Simulation summary

compound & space group & case & method & remark & result \\
\hline
TaMoS4 & - & free-standing 2D crystal, on the lattice of TaMoSe4 & PBE & - & nearest-neighbor distance averaged over all atoms 2.468 angstrom; z_max − z_min of the atomic positions 3.043 angstrom; mean S-site bond distance (CN = 3) 2.479 angstrom \\
WReO6 & - & free-standing 2D crystal, +4.8% biaxial strain in its plane & PBE & - & nearest-neighbor distance averaged over all atoms 1.844 angstrom; z_max − z_min of the atomic positions 6.140 angstrom; shortest W nearest-neighbour distance 1.690 angstrom; first-shell W bond distance (max.) 2.033 angstrom \\
ZnSe & No. 186 & on the lattice of ZnS & PBE & - & nearest-neighbor distance averaged over all atoms 2.356 angstrom; mean Se-site bond distance (CN = 4) 2.356 angstrom \\
Tl2OsBr6 & No. 225 & on the lattice of K2OsBr6 & PBEsol & - & nearest-neighbor distance averaged over all atoms 2.720 angstrom; mean Tl-site bond distance (CN = 12) 3.609 angstrom \\
HfZrO4 & No. 59 & +1% uniaxial strain along [100], other dimensions held & LDA & - & nearest-neighbor distance averaged over all atoms 2.066 angstrom; shortest Zr nearest-neighbour distance 2.068 angstrom; first-shell Zr bond distance (max.) 2.338 angstrom \\
Sb2Se2Te & R3m & +2% biaxial strain in the (0001) plane, other dimensions held & PBE+D3(BJ) & - & nearest-neighbor distance averaged over all atoms 2.933 angstrom; shortest Te nearest-neighbour distance 2.989 angstrom; first-shell Te bond distance (max.) 2.989 angstrom \\
olivine LiMnAsO4 & - & +1% uniaxial strain along [001], other dimensions held & PBE & not the ground state & nearest-neighbor distance averaged over all atoms 1.847 angstrom; shortest As nearest-neighbour distance 1.702 angstrom; first-shell As bond distance (max.) 1.734 angstrom \\
Ga3PAs2 & Imm2 & on the lattice of In3PAs2 & PBEsol & - & nearest-neighbor distance averaged over all atoms 2.570 angstrom; mean Ga-site bond distance (CN = 4) 2.607 angstrom \\
Na2TaNbO6 & No. 146 & +2.25% shear strain between [1-100] and [0001] & PBEsol & - & nearest-neighbor distance averaged over all atoms 1.994 angstrom; shortest Ta nearest-neighbour distance 1.913 angstrom; first-shell Ta bond distance (max.) 2.098 angstrom \\
La2Mn2O7 & No. 227 & on the lattice of Y2Mn2O7 & PBEsol & - & nearest-neighbor distance averaged over all atoms 1.947 angstrom; mean La-site bond distance (CN = 2) 2.132 angstrom \\
Ge2S2TeSe & - & free-standing 2D crystal, -1.6% biaxial strain in its plane & LDA & - & nearest-neighbor distance averaged over all atoms 2.442 angstrom; z_max − z_min of the atomic positions 3.321 angstrom; shortest Ge nearest-neighbour distance 2.338 angstrom; first-shell Ge bond distance (max.) 2.729 angstrom \\
Ba2AlTaO6 & No. 123 & +1.8% shear strain between [100] and [001] & r²SCAN & - & nearest-neighbor distance averaged over all atoms 2.130 angstrom; shortest Al nearest-neighbour distance 2.003 angstrom; first-shell Al bond distance (max.) 2.032 angstrom \\